Calculated properties

CsGeCl3 (P21/c) was studied in a photodiode's simulation (drift-diffusion, with HSE06's gap and AMSET on r²SCAN's bands), where its bandwidth-efficiency product equals 0.00 GHz and its quantum efficiency at 430 nm equals 0.00 %. Bi₂MoO₆ (No. 29) was studied in a photodiode's simulation (drift-diffusion, with HSE06's gap and AMSET on r²SCAN's bands), where its bandwidth-efficiency product equals 0.00 GHz and its quantum efficiency at 430 nm equals 0.00 %.